Simulation summary

| formula | symmetry | functional | theoretical band gap [eV] |
|---|---|---|---|
| C8H24InPSi2 | P-1 | HSE | 5.03 |